DFT results

[HSE06 on r²SCAN geometries] amorphous indium zinc oxide with an atomic In:Zn ratio of 1:1, O atom (bonded to 2 In and 2 Zn; 3.23 Å from the defect) at an O vacancy (charge 0; the missing O was bonded to 3 In and 1 Zn; nearest metals Zn at 1.8 Å, In at 2.0 Å, In at 2.5 Å, In at 2.7 Å and Zn at 2.8 Å) (remark: such values missed their lab check; a learned potential made the glass): ¹⁷O QCC (C_Q) = -2.36 MHz
[transition-state theory on CCSD(T)//PBE0-D3(BJ) with Lindemann falloff] gas-phase reaction cyclo[C(CH2CH3)(SiH3)CHCHCHCH] → cyclo[C(CHCH3)CHCHCHCH] + SiH4 (remark: the same calculation in ωB97M-V missed its lab check on main-group rates): lg(k/s⁻¹) at 300 °C in 100 Pa of N₂ = -13.3
[DFT-PBEsol] TiAl (titanium monoaluminide) (space group P4/mmm, no. 123), vacancies created by randomly removing Al atoms, 5.9 per 100 lattice sites, or 12% of the Al sites: typical nearest-neighbor distance d(Al–Al) = 2.78 angstrom, typical dNN(Al→Ti) = 2.77 angstrom, typical nearest-neighbor distance d(Ti–Ti) = 2.78 angstrom
[rev-vdW-DF2//r²SCAN+rVV10] atomic F adsorbed on Si(111), with one OH on each top Si atom, coverage 0.87 per nm² (remark: not checked against measurements; an idealized termination; a bond of the surface opens): adsorption energy, defined as E(adsorbate/surface) − E(surface) − E(free adsorbate) = -3.90 eV, adsorption energy relative to ½ F₂ = -2.73 eV
[ωB97M-V//ωB97X-D3(BJ)] gas-phase dissociative electron attachment e⁻ + Si(nPr)Cl → Si(nPr)⁻ + Cl (remark: not checked against measurements): thermodynamic threshold (T = 0 K) = 3.87 eV
[r²SCAN+rVV10] Y₂Si₂O₇ in non-crystalline form, reaction Si-O + H2O → Si-OH + H-O of one molecule with one Si-O bond, at one 1.64 Å bond picked as typical, with the attacked Si bonded to 4 O, and the leaving O to 1 Si and 2 Y at angles of 97° and 124° to the bond (remark: a learned potential made the glass): computed Γ-point band gap of the cell before the molecule is introduced = 4.62 eV, computed Eg(Γ) of the cell in the reactant complex = 4.59 eV, computed product-state energy gap of the cell at the Gamma point = 4.71 eV
[transition-state theory on optB88-vdW//r²SCAN+rVV10] amorphous SiO₂ with 4.1×10¹⁴ OH/cm², reaction O-H* + HfCp(OMe)3 → O-Hf(C5H5)(OMe)2* + MeOH (HfCp(OMe)3 = (cyclopentadienyl)trimethoxohafnium) at a full inhibitor layer of acetic acid (bound by AcOH + OH* → C2H3O2* + H2O; 3.4 per nm²), less one molecule per cell,, 1.45 nm² cell, gas at 10 Pa (remark: not checked against measurements; one patch of a glass that a learned potential made; the slab has a lower form; with estimated vibrations): Arrhenius activation energy referenced to the adsorbed state at 250 °C = 0.41 eV, log10[k(250 °C)/s⁻¹] for the adsorbed precursor state reacting = 9.2, log10(k_rev/s⁻¹) at 250 °C = 7.5, −kB d ln k_des/d(1/T) of the gaseous product at 250 °C = 0.50 eV, log10 k in s⁻¹ for the product desorption step at 250 °C = 12.1, log10 of the reactive sticking probability at 250 °C = -0.9
[DFT-PBEsol] B2 ruthenium monoaluminide, antimony substituting for aluminum (remark: not checked against measurements): principal value of the isotropic elastic dipole tensor, P (positive = expansive) = 8.3 eV
[DFT-PBEsol] wurtzite GaN doped with 4.17% La on the cation sites, stress-free, one quasi-random Ga46La2N48 cell, single domain (remark: the same calculation in r2SCAN+rVV10 missed its lab check): piezoelectric coefficient d33 = 3.4 pm/V, piezoelectric coefficient d31 = -1.8 pm/V, piezoelectric coefficient d15 = -4.3 pm/V, effective thin-film piezoelectric constant d33,f, clamped in plane, along c = 2.39 pm/V
[LAK on r²SCAN geometries] amorphous gallium zinc oxide with an atomic Ga:Zn ratio of 2:1, O atom (bonded to 2 Ga and 1 Zn; 3.00 Å from the defect) at interstitial H (charge -1; as a hydroxyl; nearest metals Ga at 2.5 Å, Ga at 2.5 Å, Zn at 2.6 Å, Zn at 2.7 Å and Ga at 3.1 Å) (remark: such values missed their lab check; a learned potential made the glass; metals trap two of the electrons, and in HSE06 such forms are almost never as stable as charge +1; includes a lasting rearrangement of the glass): ¹⁷O QCC (C_Q) = 4.64 MHz
[harmonic transition-state theory on RPBE//rev-vdW-DF2] elementary step CCCC* → CCC* + C* on NiAl(110) with mixed Al/Ni termination: log10(k1/s⁻¹), forward step, T = 200 °C = -3.1, log10(k1/s⁻¹), forward step, T = 300 °C = -0.4, log10(k1/s⁻¹), forward step, T = 400 °C = 1.5, 300 °C reverse rate constant per site at unit coverages, log10(k/s⁻¹) = 1.4
[transition-state theory on r²SCAN+rVV10] bare TiN(100), reaction Ru(C6H6)(chd) → Ru(chd)* + C6H6* (Ru(C6H6)(chd) = (benzene)(1,3-cyclohexadiene)ruthenium) at a full inhibitor layer of acetic acid (bound by AcOH → C2H3O2* + ½ H2; 5.6 per nm²), 1.78 nm² cell, gas at 10 Pa (remark: not checked against measurements; from a constrained structure, not a true saddle; the final products' energy is unknown; with estimated vibrations): log10(r_net / s⁻¹) per site at 150 °C, competing reactions neglected = -69.5, log10(r_net / s⁻¹) per site at 250 °C, competing reactions neglected = -56.4, log10(r_net / s⁻¹) per site at 350 °C, competing reactions neglected = -47.5
[HSE06 on r²SCAN+rVV10 geometries] monoclinic (P21/c) HfO2, clamped to the polar phase's (101) plane at -1% biaxial strain, in its own lowest orientation (remark: not checked against measurements; the monoclinic phase is strongly distorted): computed energy gap = 6.37 eV
[rev-vdW-DF2//r²SCAN+rVV10] amorphous Al₂O₃ with 7.2×10¹⁴ OH/cm², reaction O-H* + RuCp2 → O-Ru(C5H5)* + CpH (RuCp2 = bis(cyclopentadienyl)ruthenium), 1.11 nm² cell (remark: r2SCAN+rVV10 missed its lab check on barriers; one patch of a glass that a learned potential made; the slab has a lower form): activation energy from the adsorbed state = 2.02 eV, transition-state energy referenced to the reactants at infinite separation = 1.24 eV
[binary-encounter-Bethe (BEB) theory on Hartree-Fock orbitals with an ωB97M-V threshold] gaseous AlH2(nPr), name: dihydrido(propyl)aluminium (remark: not checked against measurements): σ_ion (total, electron impact, 70 eV) = 12.2 Å², σ_ion (total, electron impact, 100 eV) = 11.6 Å², σ_ion (total, electron impact, 200 eV) = 8.88 Å², σ_ion (total, electron impact, 500 eV) = 5.07 Å², σ_ion (total, electron impact, 1000 eV) = 3.04 Å²
[RPBE//r²SCAN+rVV10] 5-coordinate surface site on α-AlF₃(011̄2), ligand transfer F* + Sn(acac)2 → acac* + SnF(acac), which hands acac to a top Al atom (originally bonded to 5 F), 1.92 nm² cell (remark: not checked against measurements): ΔEr from isolated reactants to desorbed products = -0.87 eV, energy of the adsorbed products relative to the separated reactants, before desorption = -0.34 eV, energy change on desorption of the gaseous product = -0.53 eV
[hybrid DFT (HSE06)] 2H-tungsten(IV) selenide, interstitial aluminum (remark: a lower state may be missing; a further charge may be stable; this method missed its lab check): lowest stable charge state q = 0.00 e
[DD-PBE0 + transition-state theory with r²SCAN prefactors] a-Ga-Zn-O (Ga:Zn = 1:1) containing an H_i defect, 162-atom sample no. 2 (remark: a learned potential made the glass; the activation energy is too high, to judge by measurements): base-10 logarithm of the defect diffusivity in cm²/s at 100 °C in the +1 charge state = -16.7, base-10 logarithm of the defect diffusivity in cm²/s at 200 °C in the +1 charge state = -13.4, base-10 logarithm of the defect diffusivity in cm²/s at 300 °C in the +1 charge state = -11.2, base-10 logarithm of the defect diffusivity in cm²/s at 400 °C in the +1 charge state = -9.8
[harmonic transition-state theory on optB88-vdW//rev-vdW-DF2] loss of one H atom from adsorbed CH₃C(C)OH to the Rh(211) surface, leaving CH₂C(C)OH* and H* (remark: the same calculation in rev-vdW-DF2 missed its lab check on barriers): log10(k1/s⁻¹), forward step, T = 200 °C = 8.9, log10(k1/s⁻¹), forward step, T = 300 °C = 9.5, log10(k1/s⁻¹), forward step, T = 400 °C = 9.9, 300 °C reverse rate constant per site at unit coverages, log10(k/s⁻¹) = 6.5
[r²SCAN+rVV10] clean NiSi(010) (Pnma setting, b the shortest axis), inhibitor layer of aniline (bound by aniline → C6H6N* + H*), 1.13 nm² cell (remark: this method missed its lab check on layers' densities and losses; the slab has a lower form): coverage-dependent reaction energy per added molecule (0 to 0.9 molecules per nm²) = -2.15 eV, coverage-dependent reaction energy per added molecule (0.9 to 1.8 molecules per nm²) = -1.90 eV, coverage-dependent reaction energy per added molecule (1.8 to 2.7 molecules per nm²) = -1.40 eV, coverage-dependent reaction energy per added molecule (2.7 to 3.5 molecules per nm²) = -1.04 eV
[rev-vdW-DF2] decomposition of surface-bound C₂H₆ to 2 surface-bound CH₃ fragments on the Ru(101̄5) facet: d(C–C) at the saddle point for the bond being cleaved = 2.03 angstrom, modulus of the imaginary harmonic frequency of the transition structure on a rigid slab = 614 cm-1, net adsorbate charge at the transition state from Bader analysis = -0.16 e, ΔZPE‡ (forward) = -0.16 eV
[DFT (r2SCAN)] bulk GaAs (F-43m) in which 1.56% of the gallium sites are occupied by silicon (impurity density 3.4×10²⁰ cm⁻³), periodic array of neutral dopants, at the undoped r2SCAN lattice, no spin-orbit coupling (remark: the same calculation in HSE06 missed its lab check): computed ΔEg on doping (host-like band edges) = -0.034 eV
[transition-state theory on optB88-vdW//r²SCAN+rVV10 (no better than guessing on published processes)] clean C54-type TiSi₂(001) in comparison with amorphous SiO₂ at a surface OH concentration of 4.1 per nm², initial uptake of HfCl4 after the inhibitor 3-hexyne (100 Pa; a full layer wherever it stays), precursor at 10 Pa (remark: r2SCAN+rVV10 missed its lab check on sticking probabilities; first steps on ideal surfaces, not a film's selectivity; one patch of a glass that a learned potential made; the limits are for a further step that takes 1 s or no time; the slab has a lower form; this approach missed its lab check on selectivity; uptake on TiSi2(001) is rough): lower-bound estimate of the decadic logarithm of the uptake-rate ratio of TiSi₂(001) to SiO₂ at 150 °C = -26.8, lower-bound estimate of the decadic logarithm of the uptake-rate ratio of TiSi₂(001) to SiO₂ at 250 °C = -25.1, lower-bound estimate of the decadic logarithm of the uptake-rate ratio of TiSi₂(001) to SiO₂ at 350 °C = -23.8, upper limit of log10 of the uptake rate on TiSi₂(001) over that on SiO₂ at 150 °C = -15.7, upper limit of log10 of the uptake rate on TiSi₂(001) over that on SiO₂ at 250 °C = -13.6, upper limit of log10 of the uptake rate on TiSi₂(001) over that on SiO₂ at 350 °C = -12.0
[DFT (r2SCAN)] 3C-carborundum (space group F4̄3m, no. 216), interstitial indium, in the lowest form on its migration path (remark: not checked against measurements): relaxation volume in charge state +3 with the Fermi level at the valence band maximum = 18.9 Å^3, Ω_rel for q = +3 with EF at the conduction-band minimum = 17.6 Å^3
[HSE06 on r²SCAN+rVV10 geometries] wurtzite AlN alloyed with Mg and Ta at 25% and 12.5% of the cation sites, respectively, stress-free, one quasi-random Al30Mg12Ta6N48 cell, lowest unconstrained path found for polarization reversal in 48 formula units (remark: not checked against measurements): polarization switching barrier = 60.4 meV per formula unit
[DFT (r2SCAN)] amorphous indium gallium oxide with an atomic In:Ga ratio of 3:1, O atom (bonded to 4 In; 3.48 Å from the defect) at an O vacancy (charge +2; the missing O was bonded to 2 In and 2 Ga; nearest metals In at 2.2 Å, Ga at 2.4 Å, In at 2.5 Å, Ga at 2.6 Å and Ga at 3.4 Å) (remark: such values missed their lab check; a learned potential made the glass; includes a lasting rearrangement of the glass): ¹⁷O QCC (C_Q) = -1.85 MHz, asymmetry parameter η of the electric field gradient tensor = 0.78
[PBEsol + Boltzmann transport with a constant relaxation time] ZrCuSiP (space group P4/nmm, no. 129), r2SCAN structure (remark: the same calculation in r2SCAN missed its lab check on Hall coefficients for a constant mean free path; a component's sign depends on the scattering that is assumed; so anisotropic that a polycrystal's value can lie far from the mean): ordinary RH at 295 K (H ∥ a, low-field limit, negative if electron-like) = -9.07 ×10⁻¹⁰ m³/C, low-field ordinary Hall coeff. (295 K, B ∥ c, n-type negative) = 3.27 ×10⁻¹⁰ m³/C, orientationally averaged weak-field ordinary Hall coefficient at 295 K = -4.95 ×10⁻¹⁰ m³/C
[r²SCAN+rVV10] cation–anion codoped Pca2₁ HfO₂ (Nb on 6.25% of cation sites, N on 3.12% of anion sites), stress-free, one quasi-random Hf30Nb2O62N2 cell, uniform polarization reversal with the polar and spacer layers swapping roles: mean anion displacement relative to the cations = 0.572 angstrom, average dynamical charge per anion along the switching path = -1.98 e
[HSE06-D3(BJ)//r²SCAN+rVV10] amorphous Si₂N₂O with NH₂, OH and NH surface densities of 1.7, 3.4 and 3.4 nm⁻², respectively, etch step (*NH)2(*O)SiF + H2O(g) → (*NH)(*O)SiF(OH) + *NH2 (H2O breaking the Si-N back bond), at the Si that starts bonded to F at 1.59, O at 1.64, N at 1.69 and N at 1.71 Å, whose 1.71 Å bond breaks, 1.18 nm² cell (remark: one patch of a glass that a learned potential made; one site of one small amorphous model; the surface is metastable, as it has a lower form): computed electronic gap of the starting thin slab model, counting surface states = 5.19 eV, position of the slab's highest filled level prior to reaction, with the vacuum level set to zero = -6.20 eV, E_LUMO (slab, before reaction, vs. vacuum) = -1.01 eV, computed electronic gap of the thin slab model at the TS geometry, counting surface states = 5.21 eV
[r²SCAN+rVV10] amorphous Ta₂O₅ with 4.7×10¹⁴ OH/cm², reaction O-H* + MoO2(acac)2 → O-MoO2(acac)* + Hacac (MoO2(acac)2 = bis(acetylacetonato)dioxomolybdenum), 1.27 nm² cell (remark: one patch of a glass that a learned potential made; the slab has a lower form): net Bader charge of the reacting H atom at the TS = 0.65 e, net Bader charge of the reacting Mo atom at the TS = 2.82 e
[ωB97M-V//ωB97X-D3(BJ)] gas-phase reaction Si(CH3)3(NHSi(CH3)3) + Si(O)(OSiH3)3 → Si(CH2)(CH3)2(NHSi(CH3)3) + Si(OH)(OSiH3)3, second reactant: a molecular model of a non-bridging oxygen, which is an Si-O radical; surface modeled: silica: κ_Eckart (highest TS, 100 °C) = 1, κ_Eckart (highest TS, 200 °C) = 1, κ_Eckart (highest TS, 300 °C) = 1, κ_Eckart (highest TS, 400 °C) = 1
[ωB97M-V//ωB97X-D3(BJ)] the gas-phase ion-pair formation e⁻ + AlF3(CO) → AlF3⁻ + CO⁺ + e⁻ (remark: not checked against measurements): thermodynamic threshold (T = 0 K) = 13.95 eV